Computed values

Li substituting for Zn (4-fold site) in Zn2VO4 (Imma) (1/8 substitution) was studied in N12 (remark: doubtful: it includes the strain energy of another functional's geometry), where its substitution energy equals -1.03 eV.

A neutral S vacancy (site 5 of 8) in a sheet of HfNbSn2S8 (36-atom cell) was studied in HSE12s (remark: doubtful), where its work function φ equals 5.47 eV.

Li2RaSnSe4 (I-42m) was studied in DD-r2SCANH, where its calculated bandgap equals 3.01 eV.

Within r2SCAN+D3(BJ), Cs2MoOF5 (I4mm) is found to have a calculated bandgap of 1.72 eV.

The (001) surface of Cu8Sn (I4/mmm) (7.4-Å-thick slab) was studied in HISS (remark: doubtful: the k-mesh, or the interpolation on it, may be too coarse), where its work function φ equals 4.54 eV.

ordered Ba1.5Sr0.25Ca1.25Mg (C2/m) was studied in GGA-PBEsol, where its E_f equals -0.02 eV/atom.

Within PET-OMat-S (machine-learned potential), TiFeP (P-62m) is found to have an average volume per atom of 12.2 Å3/atom.

A neutral S-on-Au antisite in V4AuC2S (P-6m2) (32-atom cell, from the pure elements) was studied in WC (remark: doubtful: it includes the strain energy of another functional's geometry), where its formation enthalpy equals -0.45 eV.

The (110) surface of Ru2RhAl3 (P4/mmm) (8.4-Å-thick slab) was studied in HISS+SOC, where its DOS within ~0.2 eV of EF equals 0.335 states/eV per atom.

Within GGA-PBEsol, Sb substituting for Si (6-fold site) in Fe3Al2Si3 (P-1) (1/12 substitution) is found to have a net spin magnetization integrated over the cell of 0.991 μ_B and a largest local magnetic moment (spin contribution) of 0.298 μ_B.

A thin film exposing the (010) face of Ag3MnF7 (slab thickness of about 11 Å, surface indexed in the ordered cell) was studied in vdW-DF2, where its largest local magnetic moment (spin contribution) equals 2.615 μ_B.

HfWN (P3m1) was studied in MS1, where its calculated bandgap equals 0.00 eV.

Ga substituting for Al (next to 6 Rh and 2 Ru) in RuRh5Al6 (Immm) (1/12 substitution) was studied in HSE, where its DOS within ~0.4 eV of EF equals 0.116 states/eV per atom.

The (010) surface of Sc5BiSe4 (Immm) (8.3-Å-thick slab) was studied in r²SCAN, where its DOS within ~0.2 eV of EF equals 0.539 states/eV per atom.

The (11-20) surface of ScAu2Zn2Ga (P-3m1) (8.9 Å film) was studied in r2SCAN+SOC, where its calculated bandgap equals 0.00 eV.

Within r²SCAN, B substituting for Ge in ordered Ge0.5Si0.5O2 (Cm) (dopant: B, 25%) is found to have a net spin magnetization integrated over the cell of 1 μ_B and a largest local magnetic moment (spin contribution) of 0.405 μ_B.

Within GAM, ThCr2Si2-type SrCo2Si2 (I4/mmm) (remark: doubtful: it relaxed to a cell whose proportions differ from the given one's by over 8%) is found to have a DOS within ~0.4 eV of EF of 0.662 states/eV per atom.

AgCu (P4/mmm) was studied in SevenNet-l3i5 (machine-learned potential) (remark: without LO-TO splitting), where its top zone-centre optical mode equals 231 1/cm.

Sn substituting for Al in MgZr6Al (P4/mmm) (1 in 4) was studied in r²SCAN, where its substitution energy equals -0.41 eV.

P substituting for vanadium in alpha-Cu3V2O8 (P-1) (1/4 substitution) was studied in PBEsol+DMFT, where its long-time d-shell moment in the paramagnet (maximum over sites) equals 0.901 μ_B and its largest equal-time local magnetic moment of any d shell equals 0.969 μ_B.

A neutral Ga-on-Zr antisite (site 1 of 2) in Zr4AuGaN2 (P-6m2) (32-atom supercell) was studied in HSE, where its DOS within ~0.4 eV of EF equals 0.348 states/eV per atom.

Within SOGGA, La5SnGe2 (Fmmm) is found to have a DOS within ~0.4 eV of EF of 1.192 states/eV per atom.

YScGe2O7 (C2) was studied in HSE, where its calculated largest Eg near the Fermi energy equals 6.012 eV and its calculated energy gap between occupied and unoccupied states equals 6.012 eV.

Within GGA-PBEsol, TiMoCo6Al4 (I4/mmm) is found to have an average volume per atom of 11.7 Å3/atom.